First-principles data

According to rev-vdW-DF2, the deposition of NiAl(s) from Ni(CH<sub>2</sub>CHCH<sub>2</sub>)<sub>2</sub>(g) and 3 Al(CH<sub>3</sub>)<sub>3</sub>(g), releasing 2 Al(CH<sub>2</sub>CHCH<sub>2</sub>)(CH<sub>3</sub>)<sub>2</sub>(g) and 5 CH<sub>3</sub>(g) (remark: this method missed its lab check, putting depositions too far uphill) has an electronic reaction energy of 6.85 eV, a reaction free energy with each gas at 1 bar (200 °C) of 4.58 eV, a reaction free energy with each gas at 1 bar (300 °C) of 4.19 eV and a reaction free energy with each gas at 1 bar (400 °C) of 3.79 eV.

At the RPBE//rev-vdW-DF2 level, the reaction 5 Sc(N(CH3)2)3(g) + 9/2 SiCl4(g) → Sc5Si3(s) + 11 CH3NCH2(g) + 3/2 SiCl2(g) + 4 HCN(g) + 4 CH4(g) + 15 HCl(g) (remark: this method missed its lab check, putting depositions too far uphill) shows an electronic reaction energy of 25.93 eV, a reaction free energy with each gas at 1 bar (200 °C) of 5.13 eV, a reaction free energy with each gas at 1 bar (300 °C) of 1.36 eV and a reaction free energy with each gas at 1 bar (400 °C) of -2.41 eV.